Simulation summary

polar orthorhombic (Pca21) HfO2 with Be on 3.12% of the cation sites and compensating vacancies on 1.56% of the O sites, clamped to the polar phase's (111) plane at -2% biaxial strain, in its own lowest orientation, one quasi-random Hf31BeO63 cell
functional: r2SCAN+rVV10
remark: not checked against measurements
shortest axis of the pseudocubic unit cell: 4.989 Å
pseudocubic lattice parameter bpc, with apc ≤ bpc ≤ cpc: 4.993 Å
longest pseudocubic lattice constant: 5.189 Å

antipolar orthorhombic (Pbca) HfO2 doped with 6.25 cat.% La, charge-compensated by oxygen vacancies on 1.56% of the O sites, lattice-matched to the polar phase's (001) plane under +2% biaxial strain, own minimum-energy orientation, cation disorder from a single Hf30La2O63 SQS
functional: LDA
remark: not checked against measurements
shortest axis of the pseudocubic unit cell: 4.903 Å
pseudocubic lattice parameter bpc, with apc ≤ bpc ≤ cpc: 5.103 Å
longest pseudocubic lattice constant: 5.315 Å

antipolar orthorhombic (Pbca) ZrO2 doped with 12.5 cat.% Y, charge-compensated by oxygen vacancies on 3.12% of the O sites, lattice-matched to the polar phase's (111) plane under +2% biaxial strain, own minimum-energy orientation, cation disorder from a single Zr28Y4O62 SQS
functional: r2SCAN+rVV10
remark: not checked against measurements
shortest axis of the pseudocubic unit cell: 5.130 Å
pseudocubic lattice parameter bpc, with apc ≤ bpc ≤ cpc: 5.187 Å
longest pseudocubic lattice constant: 5.294 Å

Hf0.5Zr0.5O2 (polar orthorhombic Pca2₁) doped with Er on 6.25% of the cation sublattice and charge-balanced by vacancies on 1.56% of O sites, lattice-matched to the polar phase's (001) plane under -2% biaxial strain, own minimum-energy orientation, cation disorder from a single Hf15Zr15Er2O63 SQS
functional: PBEsol
remark: not checked against measurements
shortest axis of the pseudocubic unit cell: 4.948 Å
pseudocubic lattice parameter bpc, with apc ≤ bpc ≤ cpc: 5.147 Å
longest pseudocubic lattice constant: 5.275 Å

lanthanum and vanadium co-doped tetragonal-phase ZrO2 (P42/nmc), at 3.12% and 3.12% of cation sites, respectively, stress-free, Zr30LaVO64 SQS supercell, one configuration
functional: LDA
remark: not checked against measurements
shortest axis of the pseudocubic unit cell: 5.048 Å
pseudocubic lattice parameter bpc, with apc ≤ bpc ≤ cpc: 5.065 Å
longest pseudocubic lattice constant: 5.105 Å

centrosymmetric orthorhombic (Pbcn) Hf0.75Zr0.25O2 with Ge dopants on 6.25% of the metal sites, stress-free, Hf23Zr7Ge2O64 SQS supercell, one configuration
functional: r2SCAN
remark: not checked against measurements
shortest axis of the pseudocubic unit cell: 4.900 Å
pseudocubic lattice parameter bpc, with apc ≤ bpc ≤ cpc: 5.187 Å
longest pseudocubic lattice constant: 5.690 Å

scandium-doped o-HfO2 (Pbcn), dopant content 6.25% of cation sites, compensating oxygen-vacancy content 1.56% of oxygen sites, lattice-matched to the polar phase's (111) plane under +3% biaxial strain, own minimum-energy orientation, cation disorder from a single Hf30Sc2O63 SQS
functional: PBEsol
remark: not checked against measurements
shortest axis of the pseudocubic unit cell: 5.010 Å
pseudocubic lattice parameter bpc, with apc ≤ bpc ≤ cpc: 5.191 Å
longest pseudocubic lattice constant: 5.525 Å

orthorhombic Pca2₁ ZrO2, lattice-matched to the polar phase's (101) plane under -2% biaxial strain, in its own preferred orientation by energy
functional: LDA
remark: not checked against measurements
shortest axis of the pseudocubic unit cell: 4.916 Å
pseudocubic lattice parameter bpc, with apc ≤ bpc ≤ cpc: 5.022 Å
longest pseudocubic lattice constant: 5.215 Å